DFT results

Crystal  Symmetry  System  Theory  Remark  Result
Ti(NH2)Br4* → Ti(NH2)Br3* + Br* on N/Ti-terminated TiN(100)  -  -  rev-vdW-DF2  this method puts whole depositions too far uphill  ΔE of reaction with adsorbates at infinite separation -0.88 eV
amorphous In-Ga oxide (In:Ga = 3:1)  -  O atom (bonded to 3 In and 1 Ga; 3.78 Å from the defect) at an O vacancy holding two H (charge +2; as one H on metal and a hydroxyl; the missing O was bonded to 3 In; nearest metals In at 1.8 Å, In at 2.2 Å, In at 2.3 Å, In at 3.7 Å and In at 3.7 Å)  HSE06 on r2SCAN geometries  such values missed their lab check; a learned potential made the glass  electric quadrupole coupling constant C_Q of the O-17 nucleus 2.68 MHz
regular Si-O bond near the interface of SiO2 on Si0.5Ge0.5(001) strained to Si  -  0.6 Å into the Si0.5Ge0.5 from interface 1, total charge 0, reaction: Si-O + H2 → Si-H + H-O  RPBE + transition-state theory with a kT/h prefactor  one path at one site in one model; not checked against measurements  log10 of the ZPE-corrected reverse rate constant in s⁻¹ at 125 °C 6.9; log10 of the ZPE-corrected reverse rate constant in s⁻¹ at 400 °C 9.6
bond scission of adsorbed C2H4 that gives CH2CH* and H* on nickel (111)  -  -  rev-vdW-DF2  not checked against measurements  ΔE of reaction with adsorbates at infinite separation 0.02 eV
amorphous In-Ga-Zn oxide (In:Ga:Zn = 2:1:1)  -  O atom (bonded to 2 In and 1 Ga at 1.82 to 2.17 Å) (the lower in coupling of 2 such), defect-free, quenched sample 5  HSE06 on r2SCAN geometries  such values missed their lab check; a learned potential made the glass  electric quadrupole coupling constant C_Q of the O-17 nucleus 4.92 MHz
CH2CHCH2* → CH2CHCH* + H* on Al/Ni-terminated NiAl(110)  -  -  harmonic transition-state theory on RPBE//rev-vdW-DF2  -  log10(kf/s⁻¹) at 200 °C 2.3; log10(kf/s⁻¹) at 300 °C 4.1; log10(kf/s⁻¹) at 400 °C 5.3; lg(k_rev/s⁻¹) at 300 °C, site-normalised, unit coverages 7.2
gas-phase reaction HfCpCl3 + SiH3OH → Hf(OSiH3)CpCl2 + HCl  -  second reactant: a molecular model of a lone silanol, in its smallest model; surface modeled: silica  transition-state theory with Eckart tunneling on r2SCAN-D4//ωB97X-D3(BJ)  not checked against measurements  log10 of the bimolecular rate constant in cm³/(molecule·s) at 100 °C (high-pressure limit) -16.3; log10 of the bimolecular rate constant in cm³/(molecule·s) at 200 °C (high-pressure limit) -16.1; log10 of the bimolecular rate constant in cm³/(molecule·s) at 300 °C (high-pressure limit) -16.0; log10 of the bimolecular rate constant in cm³/(molecule·s) at 400 °C (high-pressure limit) -15.9
GaN(0001), with H on three in four of the top Ga atoms  -  surface Ga atom (bonded to H and 3 N; level with the surface's top heavy atom; one of 9 alike)  r2SCAN ΔSCF on r2SCAN+rVV10 geometries  its lab check passed, but had no case like this; the slab has an unscreened polarization field; its calibration, in a metal, may not carry over  Ga 2p3/2 ionization potential (IP, relative to vacuum, aligned to one experimental line) 1122.49 eV
Al in place of Hf paired with a vacancy of O at the 180° domain wall on (010) in polar orthorhombic (Pca21) HfO2  -  with the tetragonal pattern reversed and the polar layers in register, which is locally Pbca, charge +1, defect at (0, 0, 0) and (-0.25, -0.25, -0.25) of the non-polar parent's cell, 3-fold O site, one defect per 53 Å² of wall, wall moving with oxygen crossing the cation plane  PBEsol on r2SCAN+rVV10 geometries  not checked against measurements; the defect partly reverses its neighbours; the defect changes its form as the wall passes; a layer can be half reversed, so the wall's places are only nominal; uncorrected for its images' field, which can attract the wall  barrier to the wall stepping through the defect in the more favorable direction 0.760 eV; harder-direction activation barrier for a domain-wall step across the defect 0.831 eV; ΔE_barrier for the DW to pass the defect, overall, easier direction 1.038 eV; overall energy barrier for the domain wall to pass the defect, harder direction 1.213 eV
amorphous Al2O3 surface bearing 7.2 OH groups per nm²  -  reaction [C6H5N]H* + Hf(NMe2)4 → [C6H5N]Hf(NMe2)3* + HNMe2 (Hf(NMe2)4 = tetrakis(dimethylamido)hafnium) at a full inhibitor layer of aniline (bound by aniline + OH* → C6H6N* + H2O; 4.5 per nm²), 1.11 nm² cell  HSE06-D3(BJ)//r2SCAN+rVV10  not checked against measurements; from a constrained structure, not a true saddle; one patch of a glass that a learned potential made; the slab has a lower form  ΔETS (vs. separated reactants) 4.60 eV; energy barrier with respect to the adsorbed state 5.35 eV
rhombohedral Sb2Te3  R-3m  B on Te's site, on the 6c site with 3 Sb neighbours at a mean 3.00 Å  r2SCAN+rVV10  this charge state isn't settled  Bader charge on B for defect charge state q = +1 -0.11 e; Bader charge on B for defect charge state q = -2 -0.59 e; Bader charge on B for defect charge state q = -3 -0.68 e
borosilicate glass with an atomic ratio B:Si = 4:15 (modeled as Si30B8O72)  -  reaction Si-O + HF → Si-F + H-O of one molecule with one Si-O bond, mean over 3 typical bonds  PBE0-D3(BJ) on r2SCAN+rVV10 geometries  the same calculation in r2SCAN+rVV10 missed its lab check on reaction energies; the glass is a bond-switching model  ΔrE relative to the infinitely separated molecule and glass, negative if exoergic 0.27 eV
*SiH3OC(CF3)(CHC(CF3)(O)) dissociation to *hfac + *SiH3 on Ir(211)  -  hfac: hexafluoroacetylacetonate  harmonic transition-state theory on r2SCAN+rVV10//rev-vdW-DF2  the same calculation in rev-vdW-DF2 missed its lab check on barriers; it probably has a faster way to split; only an estimate, as no saddle converged; a reactant or product has no intact minimum; further bonds break past the saddle  log10(kf/s⁻¹) at 200 °C 10.4; log10(kf/s⁻¹) at 300 °C 10.8; log10(kf/s⁻¹) at 400 °C 11.1; log10 of the reactive sticking coefficient at 300 °C 0.0
layered hexagonal (held flat) Al0.75Sc0.25N with Gd on 12.5% of the cation sites  -  stress-free, one quasi-random Al30Sc12Gd6N48 cell  HSE06 on r2SCAN+rVV10 geometries  not checked against measurements  E − Ewz 133.0 meV per formula unit
diamond cubic silicon  Fd-3m, cubic  N substitutional paired with a C interstitial, in its lowest form at each charge  r2SCAN  -  (+1/0) CTL above the VBM 0.15 eV; pressure derivative of the (+1/0) level position above the valence-band maximum -13 meV/GPa; pressure coefficient of the energy separation from the (+1/0) level up to the CBM -4 meV/GPa
gas-phase reaction Mo(CH2CHCH2)4 → Mo(CH2CHCH2)3 + CH2CHCH2  -  -  PBE0-D3(BJ)  not checked against measurements  enthalpy change for the reaction at 298 K 185.6 kJ/mol; reaction entropy at 298 K and 1 bar 240 J/(mol K)
gaseous Hf(SH)3  -  name: tris(sulfanyl)hafnium  ωB97X-D3(BJ)  -  Hirshfeld charge q(Hf) 0.47 e; Hirshfeld charge on each SH ligand -0.16 e; Hirshfeld spin population on the Hf atom 0.92; lowest Hirshfeld spin population on one sulfanyl ligand 0.02; highest Hirshfeld spin population on one sulfanyl ligand 0.05
one Pd atom on free-standing graphene with a divacancy whose 4 rim atoms are replaced by O  -  -  r2SCAN+rVV10  this method missed its lab check  binding energy at the most stable site, relative to the free atom (positive = bound) 1.72 eV; transition-state energy for penetration relative to the free atom 0.55 eV; energy change on moving one Pd atom from the bulk to its most stable site 2.72 eV; transition-state energy for passing through the sheet, relative to bulk Pd 4.98 eV; relative energy of the deepest site (zero: adatom on pristine sheet) -0.20 eV; ΔETS for passing through the sheet (ref. adatom on pristine sheet) 2.06 eV
rutile SnO2  P42/mnm  Er on Sn's site, in the growth that favours it most, with chemical potentials relative to the elements of -8.26 eV for Er and -3.41 eV for Sn  r2SCAN with HSE06 band edges + a polaron self-interaction correction  the guest's 4f shell is frozen; not checked against measurements  formation energy (charge 0, Fermi level at VBM) 2.79 eV
N on O's site in amorphous Ga-Zn oxide (Ga:Zn = 1:5)  -  at an O site originally bonded to Ga at 1.84 Å, Zn at 1.96 Å, Zn at 2.06 Å, Zn at 2.15 Å, Fermi level at the conduction band minimum, against ½N2 and ½O2  DD-PBE0  a learned potential made the glass; not checked against measurements, and a related check on crystals missed; one site in one model  formation energy of the defect in the +1 charge state 6.71 eV; formation energy of the defect in the -1 charge state 2.83 eV
XeF2 adsorbed on Si0.5Ge0.5(100), with OH on each dimer's Si and H on its Ge, on alternate sides of the row  -  coverage 0.82 per nm², intact  HSE06-D3//r2SCAN+rVV10  not checked against measurements; one random arrangement of the alloy; at best metastable, as a reacted form is lower in r2SCAN+rVV10  E_slab+ads − E_slab − E_ads,free -0.43 eV
gaseous ScCl3(AsH3)  -  name: (arsine)trichloroscandium  ωB97X-D3(BJ)  -  Sc–Cl interatomic distance (central atom to ligand) 2.289 Å; r(Sc-As) 2.742 Å; smallest As–Sc–Cl bond angle 94 °; ∠(As–Sc–Cl)_max 95 °; smallest ∠(Cl–Sc–Cl) 119 °; maximum Cl–Sc–Cl valence angle 120 °
aqueous equilibrium [GeF3(OH)2]⁻ + HF ⇌ [GeF4(OH)(H2O)]⁻  -  -  r2SCAN-D4/SMD//B3LYP-D4 with 12 explicit outer waters  not checked against measurements, and ωB97M-V/SMD's mean absolute error on binding constants is 1.8 log units  logarithmic equilibrium constant log K at 25 °C 5.1
gas-phase ion-pair formation e⁻ + tBuCHO → (CH3)3CCO⁺ + H⁻ + e⁻  -  parent molecule: 2,2-dimethylpropanal  PBE0-D3(BJ)//ωB97X-D3(BJ)  not checked against measurements  thermochemical threshold at 0 K 9.56 eV
rhodium silicide  P213, cubic  O interstitial  RPBE + defect scattering theory  not checked against measurements; only the initial slope, as a whole at.% may add far less  residual resistivity increase per at.% of defects, dilute limit 518 μΩ cm per at.%
InAs (space group F-43m) doped with 2.8×10²⁰ cm⁻³ Se occupying 1.56% of the As sublattice  -  periodic array of neutral dopants, at the undoped r2SCAN+rVV10 lattice, no spin-orbit coupling  LAK on r2SCAN geometries  the same calculation in HSE06 missed its lab check; the sampled k-points may miss some valleys  blue shift of the absorption edge of the undoped host at the same electron concentration in jellium 1.149 eV; electron optical effective mass (undoped host, same electron concentration, jellium background) 0.242 m₀; unscreened ħω_p (undoped host, same electron count, jellium background) 1.26 eV
gas-phase reaction ScEtCl2 → ScCl2 + Et  -  -  PBE0-D3(BJ)  -  d(Sc-C) to the leaving ligand in the reactant 2.119 Å; Wiberg-Mayer bond order to the leaving group (total) 0.80; inverse compliance constant of the breaking bond 193 N/m; atoms-in-molecules (AIM) charge on the leaving ligand in the reactant -0.49 e; De to unrelaxed fragments 311 kJ/mol
AlN (wurtzite), Lu content 8.33% of cation sites  -  (0001) film at -2% biaxial strain, one quasi-random Al44Lu4N48 cell, uniform polarization reversal through the layered hexagonal structure  HSE06 on r2SCAN+rVV10 geometries  -  theoretical energy gap (at the transition state) 4.09 eV
OH on P's site in free-standing monolayer phosphorene  -  -  rev-vdW-DF2  such values missed their lab check  acceptor ionization energy (0/-1) 1.65 eV; (0/-1) CTL below the CBM -0.86 eV; charge-state transition energy E(0/-1) on the absolute vacuum scale -3.51 eV
tetragonal (P42/nmc) Hf0.5Zr0.5O2 with Fe on 6.25% of the cation sites and compensating vacancies on 1.56% of the O sites  -  stress-free, one quasi-random Hf15Zr15Fe2O63 cell  HSE06 on r2SCAN+rVV10 geometries  not checked against measurements  theoretical energy gap (counting any defect levels) 4.12 eV
H_i in a supercell of m-HfO2(010) between Mo(110) electrode slabs  -  1.2 Å from the electrode's outer plane at interface 1, 9.4×10¹³ per cm²  PBEsol  one site in one model  defect-to-electrode electron transfer (Bader charge analysis) -0.35; atoms-in-molecules (AIM) net charge on the hydrogen atom -0.49 e
gaseous Co(CO)2(NO)(OH2)⁺  -  doublet, cation of: aquadicarbonyl(nitrosyl)cobalt  ωB97X-D3(BJ)  -  ∠(C–Co–N)_max 109 °; smallest C–Co–O bond angle 102 °; ∠(C–Co–O)_max 114 °; ∠N–Co–O 128 °